single indium adatom at the B-type step edge, with its triangular microfacet, on aluminum (111) | transition-state theory on RPBE with r2SCAN+rVV10's prefactor (remark: the same calculation in r2SCAN+rVV10 missed its lab check on barriers; only a scale, as the barrier is under 3 kT) | Γ$_{hop}$ per path on the terrace at 25 °C 2.8e+11 s⁻¹ | Γ$_{hop}$ per path on the terrace at 100 °C 3.7e+11 s⁻¹ | Γ$_{hop}$ per path on the terrace at 250 °C 5e+11 s⁻¹ | Γ$_{hop}$ per path on the terrace at 400 °C 5.9e+11 s⁻¹